DFT (r2SCAN) run on Hf2N2O [C2/m], +2% biaxial strain in the (001) plane finished: calculated band gap = 2.45 eV
PET-MAD-S 1.6 (machine-learned potential) run on Ga3Al4P6As [R3m] finished: formation energy = -0.63 eV/atom
PET-MAD-S 1.6 (machine-learned potential) run on silver indium selenide AgInSe2 [Imma] finished: highest zone-centre vibration of the computed cell = 183.4 cm⁻¹, energy relative to the R-3m order = 50.16 meV/atom
rev-vdW-DF2 run on HfZr2NbTe8 [C2/m] finished: density of states within about 0.4 eV of the Fermi level = 0.478 states/eV per atom
hybrid DFT (HSE06) run on In2GaP3 [P-4m2] finished: density = 4.553 g/cm³, mean distance to the nearest neighbour = 2.472 Å, lattice constant a = 4.062 Å, lattice constant c = 17.34 Å, mean distance from the P site to its 4 nearest neighbours = 2.494 Å
DFT (PBEsol) run on Ti-Mo compound Ti4Mo3 [C2/m] finished: calculated band gap = 0.00 eV
DFT (PBEsol) run on SrBiO3 [P21/c] finished: onset of strong absorption (10 per μm) = 1.090 eV, reflectance at 589 nm = 13.48 %, refractive index at 589 nm = 2.113, extinction coefficient at 589 nm = 0.281, refractive index at 193 nm = 1.794, extinction coefficient at 193 nm = 1.468
rev-vdW-DF2 run on Ga7AlTe2Se6 [P3m1], -1% uniaxial strain along [1-100] finished: volume = 26.2 Å³/atom
DFT (r2SCAN) run on Co-Cu-Bi compound CoCuBi3 [P63mc], on the lattice of CoCuSn3 finished: density of states within about 0.2 eV of the Fermi level = 0.558 states/eV per atom
HSE12 run on CdAlPTe [R3m] finished: electron effective mass = 0.16 m_e
hybrid DFT (HSE06) run on magnesium zinc oxide MgZn7O8 [P3m1] (remark: doubtful: it includes the strain energy of another functional's geometry) finished: formation energy = -1.71 eV/atom
DFT (PBEsol) run on InAl4BAs6 [P3m1] finished: shear modulus (Hill average) = 37.12 GPa, Young's modulus (Hill average) = 95.17 GPa, elastic constant C11 = 121.4 GPa, elastic constant C12 = 48.79 GPa, elastic constant C13 = 40.47 GPa, elastic constant C33 = 153.8 GPa
vdW-DF-cx run on CsLi3Ta4O12 [Im-3] finished: formation energy = -2.88 eV/atom
DFT (PBEsol) run on Hg2Be3Se3Te2 [Cm] finished: volume = 23.2 Å³/atom
DFT (r2SCAN) run on Yb-Pd-Pt compound YbPd2Pt [P4/mmm], -1.6% biaxial strain in the (001) plane finished: energy relative to the unstrained cell = 5.317 meV/atom, mean in-plane stress, positive in tension = -3.023 GPa
hybrid DFT (HSE06) run on KAt [F-43m] finished: calculated smallest direct gap = 4.151 eV, energy relative to the rocksalt structure = 96.07 meV/atom
hybrid DFT (HSE06) run on Pb2Mg2SSe3 [P4mm], -1.5% biaxial strain in the (110) plane finished: lattice constant a = 4.126 Å, lattice constant c = 11.32 Å, density = 6.306 g/cm³, mean distance to the nearest neighbour = 2.656 Å, shortest distance from Se to its first shell of neighbours = 2.598 Å, longest distance from Se to its first shell of neighbours = 3.253 Å
hybrid DFT (HSE06) run on Sc-Pt-Cu-Al compound ScPtCuAl [F-43m] finished: calculated band gap = 0.00 eV
DFT (r2SCAN) run on sodium lithium niobium telluride NaLiNb2Te4 [P-3m1] finished: electron effective mass = 0.53 m_e
mBEEF run on Ti2MoAl [P4/mmm] finished: density of states within about 0.2 eV of the Fermi level = 0.633 states/eV per atom, mean Fermi velocity = 3.739 10⁵ m/s
DFT (LDA) run on indium bismuth oxide In3BiO7 [Cmcm] finished: calculated band gap = 0.00 eV
DFT (r2SCAN) run on Zr-Cu-In compound Zr4CuIn3 [P4/mmm] finished: elastic constant C33 = 152.8 GPa, elastic constant C44 = 62.78 GPa, Poisson's ratio (Hill average) = 0.296, longitudinal speed of sound in a polycrystal = 4.689 km/s, transverse speed of sound in a polycrystal = 2.522 km/s, elastic Debye temperature = 305.4 K
DFT (PBEsol) run on Tl4IrS4 [C2/m] finished: elastic Debye temperature = 122.9 K
DFT (PBEsol) run on CsCl-type PuS finished: bulk modulus = 99 GPa [experiment: PuS (Fm-3m): bulk modulus 119 GPa]